First-principles data

formula, symmetry, system, functional, remark, result
orthorhombic Na2AgCl3, No. 71, -, DFT-HSE06, -, ΔEf -1.48 eV per atom
SrPt3Si2, P63/mmc, "Au substituting for Pt (7-fold site), 1 in 18", DFT-HSE06, -, substitutional energy 1.36 eV
orthorhombic Sr2ZrO4(010) surface, No. 55, 5.1-Å-thick slab, r2SCAN+rVV10, -, surface formation energy 1.47 J m-2
rhombohedral Ba2CaBiO6(11-20) surface, No. 148, 12.3-Å-thick slab, DFT-PBEsol, -, "near-Fermi-level density of states (DOS, window half-width ≈ 0.2 eV) 1.002 states/eV per atom"
LaAlGeO5, C2/c, "neutral Ge vacancy, 48-atom cell", DFT-r2SCAN, -, average outward displacement of the defect's nearest neighbors 0.527 Å; largest displacement magnitude among host-lattice atoms 0.807 Å
Zr2AlSi2, -, "(100) film, about 8 Å thick (on the ordered crystal's own axes)", N12-SX, -, calculated E_gap 0.00 eV
tetragonal Tl2CuNiF6, No. 123, "V_Tl^{0}, 30-atom supercell", r2SCAN+rVV10, not the ground state, "near-Fermi-level density of states (DOS, window half-width ≈ 0.4 eV) 0.320 states/eV per atom; spin polarisation near the Fermi level -49.72 %; total spin magnetic moment of the cell 9.995 μ_B; max. atomic spin moment ms 1.811 μ_B"
monoclinic Ca3Zn2Si4, No. 12, -, HISS, -, calculated E_gap 0.00 eV
tetragonal Ga2GeS(110) surface, No. 122, 4.0-Å-thick slab, DFT-HSE06, -, calculated Eg^dir 2.212 eV
C15 TaCo2, -, -, DFT (LDA), -, "near-Fermi-level density of states (DOS, window half-width ≈ 0.4 eV) 1.507 states/eV per atom; spin polarisation near the Fermi level -9.14 %; max. atomic spin moment ms 0.300 μ_B"
rhombohedral Ti2GeN(11-20) surface, No. 166, 6.0-Å-thick slab, r2SCAN+SOC, -, surface formation energy 1.86 J m-2
monoclinic IrAu2Zn5, No. 12, "V_Zn^{0} (next to 4 Ir and 8 Zn), 32-atom supercell", DFT-HSE06, -, "near-Fermi-level density of states (DOS, window half-width ≈ 0.4 eV) 0.221 states/eV per atom"
rhombohedral TeO3(10-10) surface, No. 167, 4.3-Å-thick slab, HISS, "doubtful: the cells may differ in a second way, such as a distortion that only some of them made, so their differences needn't come from the stated change", EA 6.89 eV
monoclinic HfTiSe4, No. 12, "2D slab, 2 layers thick", r2SCAN+D3(BJ), -, EA 5.42 eV
tetragonal UCuBi2(100) surface, No. 129, 6.8-Å-thick slab, DFT-HSE06, not the ground state, "near-Fermi-level density of states (DOS, window half-width ≈ 0.2 eV) 0.287 states/eV per atom; spin polarisation near the Fermi level 3.76 %; max. atomic spin moment ms 2.624 μ_B"
orthorhombic Ga5AlP5Sb, No. 25, "V_P^{0} (site 4 of 5), 24-atom supercell", DFT-HSE06, -, calculated E_gap (HOMO-LUMO) 0.000 eV
tetragonal WFePt2(110) surface, No. 123, 7.7-Å-thick slab, DFT-HSE06, -, calculated E_gap 0.00 eV
monoclinic AgSnMnTe3(001) surface, No. 11, 9.3-Å-thick slab, HISS, -, calculated E_gap 0.00 eV
CsRb3K2As2, P3m1, "Sn substituting for As (next to 1 Cs, 3 K and 7 Rb), 1 in 8", DFT (LDA), doubtful: it includes the strain energy of another functional's geometry, substitutional energy 1.40 eV
monoclinic Ti3C2O(010) surface, No. 12, 4.5-Å-thick slab, DFT-PBEsol, -, "near-Fermi-level density of states (DOS, window half-width ≈ 0.2 eV) 0.331 states/eV per atom"
triclinic CuAg3Hg2Si2S8, No. 1, -, GW (G0W0 from PBE), -, calculated E_gap 1.18 eV
Cu2ZnIn2Se2S3, Cm, -, DFT-PBEsol, -, volume 21.7 Å^3/atom
η-Mn3N2(110) surface, -, 7.9-Å-thick slab, DFT-r2SCAN, not the ground state, "near-Fermi-level density of states (DOS, window half-width ≈ 0.2 eV) 0.391 states/eV per atom; spin polarisation near the Fermi level 12.47 %; max. atomic spin moment ms 3.716 μ_B"
Cu6InSn, P-6m2, -, r2SCAN+D3(BJ), -, "near-Fermi-level density of states (DOS, window half-width ≈ 0.2 eV) 0.294 states/eV per atom"